DFT results

- amorphous Al2O3 surface bearing 7.2 OH groups per nm², reaction O-[C3H9Si]* + Mo(MeCp)(CO)2(NO) → O-Mo(CO)2(NO)* + [C3H9Si]MeCp (Mo(MeCp)(CO)2(NO) = dicarbonyl(methylcyclopentadienyl)(nitrosyl)molybdenum) at a full inhibitor layer of (dimethylamino)trimethylsilane (bound by SiMe3(NMe2) + H* → SiC3H9* + C2H7N; 2.7 per nm²), 1.11 nm² cell, gas at 10 Pa: transition-state theory on rev-vdW-DF2//r2SCAN+rVV10 (remark: not checked against measurements; one patch of a glass that a learned potential made; the slab has a lower form; with estimated vibrations) log₁₀ of the net reaction rate per surface site (s⁻¹) at 150 °C, side reactions ignored -35.7, log₁₀ of the net reaction rate per surface site (s⁻¹) at 250 °C, side reactions ignored -29.4, log₁₀ of the net reaction rate per surface site (s⁻¹) at 350 °C, side reactions ignored -25.1
- Ni(iPr-amd)2 adsorbed on Al/Ni-terminated NiAl(110), iPr-amd: N,N'-diisopropylacetamidinate: optB88-vdW//rev-vdW-DF2 (remark: the same calculation in rev-vdW-DF2 missed its lab check on binding energies) harmonic Gibbs free energy of adsorption at 10 Pa and 200 °C -0.65 eV, harmonic Gibbs free energy of adsorption at 10 Pa and 300 °C -0.29 eV, harmonic Gibbs free energy of adsorption at 10 Pa and 400 °C 0.06 eV
- product complex of the gas-phase reaction Hf(CH3CH(CH3)O)4 + SiH3OH → Hf(CH3CH(CH3)O)3(OSiH3) + CH3CH(CH3)OH, singlet; second reactant: a molecular model of a lone silanol, in its smallest model; surface modeled: silica: PW6B95-D3(BJ)//ωB97X-D3(BJ) (remark: not checked against measurements) enthalpy minus the summed enthalpies of the isolated reactants, all at 298 K -85.4 kJ mol⁻¹
- clean Cu(111) compared with amorphous HfO2 with an OH density of 6.7 nm⁻², initial uptake of HfI4 after the inhibitor (dimethylamino)trimethylsilane (100 Pa; a full layer wherever it stays), precursor at 10 Pa: transition-state theory on rev-vdW-DF2//r2SCAN+rVV10 (no better than guessing on published processes) (remark: this method missed its lab check on sticking probabilities; first steps on ideal surfaces, not a film's selectivity; one patch of a glass that a learned potential made; this approach missed its lab check on selectivity; uptake on Cu(111) may be too high; uptake on HfO2 is rough) orders of magnitude by which uptake on Cu(111) is faster than on HfO2 at 150 °C 9.4, orders of magnitude by which uptake on Cu(111) is faster than on HfO2 at 250 °C 8.8